Q: What does hybrid DFT (HSE06) give for Li3InAl2Se6 in I-4?
A: The E_f is -1.16 eV/atom.

Task: estimate the DFT (r2SCAN) result for Ag3NbSe3Te in R3m, rhombohedral.
Answer: E_f -0.46 eV/atom

Q: What does DFT (LDA) give for Ti4NiGaC2 in P-6m2, hexagonal?
A: The E_f is -0.69 eV/atom.

Task: estimate the DFT (LDA) result for HfWC in P31m.
Answer: E_f -0.48 eV/atom

Q: What does DFT (PBEsol) give for CrVO4-type InPO4 in Cmcm?
A: The E_f is -2.09 eV/atom.

Q: What does PET-MAD-S 1.6 (machine-learned potential) give for TiNb3C2N2 in I4/mmm?
A: The E_f is -1.10 eV/atom.

Task: estimate the vdW-DF3-opt1 result for ordered Sc0.5In0.5N in Pmmn, orthorhombic (remark: doubtful: it includes the strain energy of another functional's geometry).
Answer: E_f -1.03 eV/atom

Q: What does PET-OMat-S (machine-learned potential) give for TaRuNiCu in Pmmm, orthorhombic?
A: The E_f is -0.21 eV/atom.

Task: estimate the MS-B86bl result for Tl2CuSbS4 in I-42m, tetragonal.
Answer: E_f -0.07 eV/atom

Q: What does optB88-vdW give for Al6GaN3As4 in R3m, rhombohedral (remark: doubtful: it includes the strain energy of another functional's geometry)?
A: The E_f is -0.60 eV/atom.

Task: estimate the rSCAN result for ScAlGe in P-62m.
Answer: E_f -0.58 eV/atom

Q: What does SCAN give for ordered Hf0.5Zr1.5Ga in Fmm2, orthorhombic (remark: doubtful: it includes the strain energy of another functional's geometry)?
A: The E_f is -0.53 eV/atom.